{"compound": "YRuSb2", "space_group": "P4/nmm", "method": "DFT (PBEsol)", "volume [Å^3/atom]": 22.2}